Simulation summary

alpha-MnTe (P6_3/mmc, #194) by r²SCAN+rVV10 → magnitude of the Mn spin magnetic moment with spin-orbit coupling 4.35 Bohr magnetons
Ce2NiIr (P21/m), 193Ir Mössbauer spectrum by r²SCAN → isomer shift at Ir nuclei with respect to a metallic Ir absorber 3.06 mm/s
TlCu6O8Cl (Fm-3m, #225) by HSE → computed VBM–CBM gap 0.00 eV
RuRhPd2 (R3m, #160) by r²SCAN → shortest Ru–Rh bond length 2.58 Å, shortest Ru–Pd bond length 2.71 Å, nearest-neighbour Pd–Pd distance 2.74 Å
Ca2Cu3Ga5 (P-4m2, #115) by r²SCAN → average Bader volume per Ca atom 14.1 Å3, average Bader volume per Cu atom 17.2 Å3, average Bader volume per Ga atom 20.3 Å3
Zr2ZnC (Cmcm, #63) by r²SCAN → E_f -0.69 eV/atom
CaCuScTe3 (P2_1/m, #11) by r²SCAN+rVV10 → magnitude of C_Q(Cu) 2.40 MHz, highest-frequency Cu NQR line 1.25 MHz, zz component of the Sc electric-field-gradient tensor in its principal axis system -0.63 ×10²¹ V/m², EFG asymmetry parameter η at the Sc site 0.49, magnitude of C_Q(Sc) 3.36 MHz, highest-frequency Sc NQR line 0.702 MHz
ScZr4Rh (C2/m, #12) by r²SCAN → average Bader volume per Sc atom 12.6 Å3, average Bader volume per Zr atom 21.3 Å3, average Bader volume per Rh atom 29.1 Å3